- LiPdPtAs [P4/nmm]: PBE energy of formation -0.45 eV per atom
- ErAlO3 [Cmcm]: r2SCAN energy of formation -3.57 eV per atom
- YPtSn [Pnma]: r2SCAN energy of formation -1.17 eV per atom
- KCrO2 [R3m]: PBE energy of formation -1.72 eV per atom
- Na2V3O6 [C2/m]: PBE energy of formation -2.19 eV per atom
- MgNiAl4S8 [R3m]: r2SCAN energy of formation -1.20 eV per atom
- LaRu3Ga2 [P6/mmm], NSP calculation: r2SCAN energy of formation -0.34 eV per atom
- HfIrB [P213], no spin: PBE energy of formation -0.74 eV per atom